## CsKPtF6 (P-31c)
r2SCAN results
nearest neighbours (Pt–F): 1.95 Å
nearest neighbours (K–F): 2.65 Å
nearest neighbours (Cs–F): 2.99 Å

## PdCu4Sb (F-43m)
r2SCAN results
nearest neighbours (Cu–Cu): 2.43 Å
nearest neighbours (Cu–Sb): 2.87 Å
nearest neighbours (Pd–Cu): 2.87 Å

## C21H15NO8 (P1)
r2SCAN+rVV10 results
nearest neighbours (H–O): 1.03 Å
nearest neighbours (H–N): 1.04 Å
nearest neighbours (C–H): 1.08 Å
nearest neighbours (C–O): 1.22 Å
nearest neighbours (C–C): 1.37 Å

## Pb4Gd3BiO14 (R-3m)
r2SCAN results
nearest neighbours (Pb–O): 2.16 Å
nearest neighbours (Gd–O): 2.32 Å
nearest neighbours (Bi–O): 2.38 Å